Simulation summary

crystal & symmetry & method & lattice constant a [Å] & lattice constant b [Å] & lattice constant c [Å] \\
\hline
LiCl$_2$ & P-1 & DFT-PBEsol & 4.060 & 4.155 & 9.323 \\